DFT results

## 2D heterostructure WSeS/HfS2
r2SCAN+rVV10 with HSE06 band edges results
remark: this method failed a lab check: barrier for holes
valence-band offset (HfS2 minus WSeS): -0.965 eV

## 2D heterostructure Mo0.5W0.5Se2/HfSe2
r2SCAN+rVV10 with HSE06 band edges results
remark: this method failed a lab check: barrier for holes
valence-band offset (HfSe2 minus Mo0.5W0.5Se2): -0.410 eV

## 2D heterostructure MoTeS/Mo0.25W0.75Se2
r2SCAN+rVV10 with HSE06 band edges results
remark: this method failed a lab check: barrier for holes
valence-band offset (Mo0.25W0.75Se2 minus MoTeS): 0.854 eV

## 2D heterostructure WSTe/MoTe2
r2SCAN+rVV10 with HSE06 band edges results
remark: this method failed a lab check: barrier for holes
valence-band offset (MoTe2 minus WSTe): -0.412 eV